Simulation summary

Crystal & System & Theory & Remark & Change in Si 2p binding energy on introducing the defect (initial-state model, single-atom value, 3rd highest among 3 kinds of site 3.1 Å from the defect centre) [eV] & Initial-state Si 2p core-level shift (CLS) in binding energy due to the defect for a single atom at 3.1 Å from its centre (2nd highest in value of 3 inequivalent sites there) [eV] & Initial-state Si 2p binding-energy shift caused by the defect (mean over 2 atoms 3.1 Å from the defect's centre, the highest in value of 3 sorts there) [eV] & Defect-induced initial-state Si 2p binding-energy shift averaged over 2 atoms 3.2 Å from the defect center [eV] & Defect-induced initial-state Si 2p CLS of a single atom at 3.3 Å from the centre of the defect [eV] & Defect-induced initial-state C 1s binding-energy shift averaged over 3 atoms 3.7 Å from the defect center [eV] \\
\hline
SiO2/4H-SiC structure with polar interfaces & Si vacancy with added 2 H (charge -2; 3.4 Å into the 4H-SiC from the interface at the Si face (0001) of 4H-SiC; nearest its centre are H at 0.8 Å, H at 0.8 Å and C at 1.9 Å) in a stack & PBEsol on HSE06 geometries & atoms' shifts narrowly missed their lab check; one small model of the interface & -1.30 & -1.19 & -0.83 & -1.17 & -1.35 & -0.76 \\